Q: What does HSE12 give for monoclinic WMo₂STeSe₄ [Cm] (remark: doubtful: it includes the strain energy of another functional's geometry)?
A: The mixing energy relative to WMo₂SSe₅ and WMo₂STe₅ in the Cm structure is 8.389 meV atom⁻¹.